First-principles data

oxygen vacancy, low-density amorphous InGaZnO$_4$, 5.24 g/cc, 168-atom sample no. 3; HISS + transition-state theory with r2SCAN prefactors (remark: a learned potential made the glass; not checked against measurements; corrected for the glass's own relaxation); lg(D / cm² s⁻¹) at 100 °C for q = +2: -24.0; lg(D / cm² s⁻¹) at 200 °C for q = +2: -18.9; lg(D / cm² s⁻¹) at 300 °C for q = +2: -15.6; lg(D / cm² s⁻¹) at 400 °C for q = +2: -13.4